First-principles data

Formula & Symmetry & Case & Theory & Remark & Result \\
\hline
underdense amorphous InGaZnO$_{4}$ of density 4.75 g/cm³ & - & O atom (bonded to 2 In and 1 Ga; 4.00 Å from the defect) at an O vacancy (charge 0; the missing O was bonded to 1 In and 2 Ga; nearest metals Ga at 1.5 Å, In at 1.9 Å, Ga at 2.7 Å, Zn at 3.2 Å and Zn at 3.3 Å) & DFT (r2SCAN) & such values missed their lab check; a learned potential made the glass & quadrupole coupling C_Q of ¹⁷O 4.22 MHz; field-gradient asymmetry η 0.45 \\
H-terminated Si(001)-(2×1) with nonrebonded SB steps & - & reaction H* + H* → H2(g) (recombinative desorption) at two neighbouring atoms of a step's edge (Si-H and Si-H), 4.73 nm² cell & rev-vdW-DF2//r2SCAN+rVV10 & not checked against measurements; its electronic state is in doubt & reaction energy (to the adsorbed products, before desorption) 2.20 eV; desorption energy of the gaseous product 0.06 eV \\
amorphous Si$_{3}$N$_{4}$ surface with 4.3 NH$_{2}$ nm⁻² and 4.3 NH nm⁻² & - & reaction [C2H3O2]* + MoO2Br2 → Br* + [C2H3O2]MoO2Br at a full inhibitor layer of acetic acid (bound by AcOH + NH2* → C2H3O2* + NH3; 4.3 per nm²), less one molecule per cell,, 1.16 nm² cell & r2SCAN+rVV10 & not checked against measurements; its edge-sharing tetrahedra may be unusually reactive; one patch of a glass that a learned potential made; the slab has a lower form & reaction energy (from the separated reactants to the separated products) 0.43 eV \\
m-hafnia & - & C$_{i}$, charge +1, spin 1/2, about C1 symmetry, nucleus: C with 2 O at 1.41 to 1.42 Å and 2 Hf at 2.32 to 2.39 Å, part of the defect and with the most spin & hybrid DFT (HSE06) & - & principal ¹³C hyperfine value (smallest in size) 53.9 MHz; principal ¹³C hyperfine value (middle in size) 56.2 MHz; principal ¹³C hyperfine value (largest in size) 257 MHz; core-polarization part of the isotropic ¹³C hyperfine coupling -74.2 MHz \\
α-cristobalite SiO2(101) with 4.9 single silanols per nm² & - & Hf atom (in Cl2H2HfN; bonded to N and 2 Cl, and to 2 O of the surface) of the adsorbed product of the step O-HfCl3* + NH3 → O-HfCl2(NH2)* + HCl (earlier: HfCl4 binds at O-H and loses Cl as HCl), coverage 0.61 per nm² & HSE06 ΔSCF on r2SCAN+rVV10 geometries & its lab check passed, but had no case like this; its calibration, in a metal, may not carry over; the product may have lower forms; less sure for a transition metal in a compound & core-level Hf 4f7/2 binding energy (from the vacuum level of the adsorbate-free surface, calibrated to one measured line) 22.98 eV \\
pristine RuAl (110) facet & - & C atom (bonded to 3 H and N; one of 3 alike) of intact adsorbed AlH3(NMe3), coverage 1.00 per nm² & r2SCAN ΔSCF on r2SCAN+rVV10 geometries & not checked against measurements; partly dissociated, with a bond stretched by over 18% & initial-state part of the C 1s shift (relative to C bonded to 3 H and N in gaseous AlH3(NMe3), after adding the adsorbate-free surface's work function) 0.82 eV \\
ordered In$_{0.75}$Al$_{0.25}$As & P-43m, cubic & Ta$_{i}$, an ordered alloy, with the pure elements as reservoirs & r2SCAN+rVV10 with HSE06 band edges & a lower state may be missing; not checked against measurements & formation energy with Fermi level in mid gap 3.54 eV; most stable charge with Fermi level in mid gap 3 e \\
an adlayer of SiF on Mo(110) & - & 1.12 nm² cell & optB88-vdW//rev-vdW-DF2 & - & mean formation energy per adsorbate (0.9 per nm², against HF(g), SiH4(g) and H2(g)) -2.61 eV; mean formation energy per adsorbate (3.6 per nm², against HF(g), SiH4(g) and H2(g)) -2.68 eV; mean formation energy per adsorbate (7.1 per nm², against HF(g), SiH4(g) and H2(g)) -2.64 eV; mean formation energy per adsorbate (8.9 per nm², against HF(g), SiH4(g) and H2(g)) -2.48 eV; mean formation energy per adsorbate (10.7 per nm², against HF(g), SiH4(g) and H2(g)) -2.35 eV; mean formation energy per adsorbate (12.5 per nm², against HF(g), SiH4(g) and H2(g)) -2.12 eV \\